monoclinic NiAg₃Cu₄ [P2/m, No. 10] / r²SCAN / V/N 14 Å³ per atom
monoclinic ordered MgNi₅As₁.₅P₀.₅ [C2, No. 5], -1.5% isotropic strain within the (010) plane / HSE / theoretical band gap 0.0 eV
TaNb2Cu2Al7 [Cm] / GGA-PBEsol / V/N 15 Å³ per atom
Ga3Al5As3Sb5 [R3m] / vdW-DF2 / ΔHf -0.3 eV per atom
C5H5Br2N [Pca21] / rVV10 / lowest ω_opt(Γ) (< 0 if imaginary) 20.73 cm^-1
trigonal Ge₃SSe₃Te₂ [P3m1, No. 156], -1.2% isotropic strain within the (0001) plane / rev-vdW-DF2 / density of states within about 0.2 eV of the Fermi energy 0.479 states/eV per atom / average in-plane stress (tensile positive) -1.331 GPa
orthorhombic KLaP [Imm2, No. 44], pressurized to 6 GPa / PET-MAD-S 1.6 (machine-learned potential) / V/N 26 Å³ per atom
orthorhombic Be₈HfSc₃ [Fmmm, No. 69] / r²SCAN / V/N 14 Å³ per atom